Calculations on the reaction Ni(acac)2* → Ni(CH3C(O)CHC(CH2)O)(acac)* + H* on Ni/Si-terminated NiSi(010) (axes b < a < c) (acac: acetylacetonate) with harmonic transition-state theory on rev-vdW-DF2 (remark: this method missed its lab check on barriers; the barrier may be far too high, as the path may not begin at the reactant's lowest pose) yield a log10 of the forward rate constant in s⁻¹ (200 °C) of 3.6, a log10 of the forward rate constant in s⁻¹ (300 °C) of 5.3, a log10 of the forward rate constant in s⁻¹ (400 °C) of 6.6, a log10 of the backward rate constant in s⁻¹ (300 °C, per site at unit coverages) of -0.3 and a log10 of the reaction probability per collision from the gas (300 °C) of 0.0.
Calculations on the reaction Al(EtCp)Cl2* → Al(EtCp)Cl* + Cl* on Al/Ru-terminated RuAl(110) with harmonic transition-state theory on r2SCAN+rVV10//rev-vdW-DF2 (remark: the same calculation in rev-vdW-DF2 missed its lab check on barriers; an adsorbate's ring lies on the surface, and has nearly left its metal; the slab's lower magnetic state isn't used) yield a log10 of the forward rate constant in s⁻¹ (200 °C) of 7.9, a log10 of the forward rate constant in s⁻¹ (300 °C) of 8.7, a log10 of the forward rate constant in s⁻¹ (400 °C) of 9.3 and a log10 of the backward rate constant in s⁻¹ (300 °C, per site at unit coverages) of 9.9.
Calculations on MoOCl3* dissociation to MoCl3* + O* on NH/Mo(110) with 10.7 NH species/nm² (surface cell area 1.12 nm²) with harmonic transition-state theory on r2SCAN+rVV10//rev-vdW-DF2 (remark: the same calculation in rev-vdW-DF2 missed its lab check on clean surfaces' barriers; the layer rearranges into a higher form than its reference, and a lower one may exist; it may split as it lands; may be too fast, as any rise to the separated fragments isn't counted; further bonds break past the saddle) yield a log10 of the forward rate constant in s⁻¹ (200 °C) of 0.6, a log10 of the forward rate constant in s⁻¹ (300 °C) of 2.7 and a log10 of the forward rate constant in s⁻¹ (400 °C) of 4.2.
Calculations on formation of adsorbed HN(CH3)2 from Al(N(CH3)2)* and H*, leaving Al*, on the Al-terminated Ni2Al3(10-11) facet with harmonic transition-state theory on optB88-vdW//rev-vdW-DF2 (remark: the same calculation in rev-vdW-DF2 missed its lab check on barriers; the saddle is only one stage's, and another may be higher; DFT didn't follow the whole path) yield a log10 of the forward rate constant in s⁻¹ (200 °C, per site at unit coverages) of -3.6, a log10 of the forward rate constant in s⁻¹ (300 °C, per site at unit coverages) of -0.5, a log10 of the forward rate constant in s⁻¹ (400 °C, per site at unit coverages) of 1.6 and a log10 of the backward rate constant in s⁻¹ (300 °C, per site at unit coverages) of 2.4.